First-principles data

According to r2SCAN on HSE06 geometries, interstitial hydrogen paired with a substitutional hafnium impurity at the aluminum site in theta-alumina (charge -1, spin 1/2, on the Al site with 6 O at a mean 1.93 Å, about Cs symmetry, nucleus: Al with 4 O at 1.77 to 1.86 Å, 2.88 Å from the atom with the most spin) has a ²⁷Al quadrupolar coupling constant of -4.51 MHz and a Voronoi spin population of the atom of 0.201 electrons.

At the PBEsol on HSE06 geometries level, a substitutional scandium impurity at the aluminum site paired with a substitutional germanium impurity at the aluminum site in w-aluminum nitride (charge 0, spin 1/2, about C1 symmetry, nucleus: Al with 4 N at 1.88 to 1.90 Å, 5.23 Å from the atom with the most spin) (remark: this charge is never the stable one) shows a ²⁷Al quadrupolar coupling constant of 1.71 MHz and a Voronoi spin population of the atom of 0.005 electrons.